Computed values

Q: What does r²SCAN give for double perovskite strontium aluminum niobate?
A: The electronic permittivity by r2SCAN is 4.24.

Task: estimate the r²SCAN result for monoclinic calcium chlorite in No. 5.
Answer: electronic permittivity by r2SCAN 2.71

Task: estimate the r²SCAN result for rhombohedral CsAgF₆ in No. 148.
Answer: electronic permittivity by r2SCAN 2.82

Task: estimate the r²SCAN result for AlHfF7 in Cmme.
Answer: electronic permittivity by r2SCAN 2.31

Q: What does r²SCAN give for alumotantite (aluminum tantalate)?
A: The electronic permittivity by r2SCAN is 4.50.

Task: estimate the r²SCAN result for monoclinic TlSiH₂Cl in No. 11.
Answer: electronic permittivity by r2SCAN 3.96

Task: estimate the r²SCAN result for Na2Ca5I12 in P-1.
Answer: electronic permittivity by r2SCAN 3.32

Task: estimate the r²SCAN result for cubic Ba₂ZnTeO₆ in No. 225.
Answer: electronic permittivity by r2SCAN 4.28

Task: estimate the r²SCAN result for tetragonal Rb₂MgBr₄ in No. 139.
Answer: electronic permittivity by r2SCAN 2.78

Q: What does r²SCAN give for fergusonite lutetium niobate in No. 15?
A: The electronic permittivity by r2SCAN is 4.62.

Task: estimate the r²SCAN result for tetragonal YZnAsO in No. 129.
Answer: electronic permittivity by r2SCAN 8.84

Task: estimate the r²SCAN result for rhombohedral Lu₃InO₆ in No. 148.
Answer: electronic permittivity by r2SCAN 3.87

Task: estimate the r²SCAN result for tetragonal Na₂PdH₄ in No. 139.
Answer: electronic permittivity by r2SCAN 3.37

Task: estimate the r²SCAN result for cubic CaPtH₆ in No. 216.
Answer: electronic permittivity by r2SCAN 3.53

Q: What does r²SCAN give for monoclinic KAu(IO₃)₄ in No. 5?
A: The electronic permittivity by r2SCAN is 4.01.

Task: estimate the r²SCAN result for Na2LiSb in P63/mmc.
Answer: electronic permittivity by r2SCAN 6.73

Q: What does r²SCAN give for orthorhombic SrGe₂B₂O₈ in No. 62?
A: The electronic permittivity by r2SCAN is 2.90.

Task: estimate the r²SCAN result for triclinic NaLi(N₃)₂ in No. 2.
Answer: electronic permittivity by r2SCAN 2.57

Task: estimate the r²SCAN result for rhombohedral NaSbTe₂ in No. 166.
Answer: electronic permittivity by r2SCAN 14.02

Task: estimate the r²SCAN result for tetragonal Cs₂CdH₄ in No. 139.
Answer: electronic permittivity by r2SCAN 4.19

Task: estimate the r²SCAN result for scheelite-type hafnium germanate.
Answer: electronic permittivity by r2SCAN 4.34

Task: estimate the r²SCAN result for PbGa2Te4 in I-4.
Answer: electronic permittivity by r2SCAN 11.15

Task: estimate the r²SCAN result for rhombohedral cadmium orthotellurate in No. 148.
Answer: electronic permittivity by r2SCAN 4.14

Task: estimate the r²SCAN result for rhombohedral Lu₃GaO₆ in No. 148.
Answer: electronic permittivity by r2SCAN 3.88

Q: What does r²SCAN give for LiPbLaCl6 in P3?
A: The electronic permittivity by r2SCAN is 4.03.

Q: What does r²SCAN give for Ba2YTaO6 in I4/m?
A: The electronic permittivity by r2SCAN is 4.27.

Task: estimate the r²SCAN result for cubic Hg₃Po₂Cl₂ in No. 199.
Answer: electronic permittivity by r2SCAN 8.44

Task: estimate the r²SCAN result for monoclinic PbBeGeO₄ in No. 8.
Answer: electronic permittivity by r2SCAN 3.75

Task: estimate the r²SCAN result for orthorhombic BaAg₂Te₂ in No. 62.
Answer: electronic permittivity by r2SCAN 9.12

Task: estimate the r²SCAN result for TlCdF3 in Pm-3m.
Answer: electronic permittivity by r2SCAN 3.04

Q: What does r²SCAN give for tetragonal Na₂ZnSnS₄?
A: The electronic permittivity by r2SCAN is 4.41.

Task: estimate the r²SCAN result for cubic barium iodide in No. 225.
Answer: electronic permittivity by r2SCAN 3.60